Calculated properties

B3 Co3 Cr1 Mn2 [Pmma, #51] was studied in r²SCAN, where its density equals 7.41 g/cc, its energy relative to competing phases equals 25 meV/atom, its cohesive energy equals 5.06 eV/atom and its electronic DOS g(EF) equals 0.46 per eV per atom.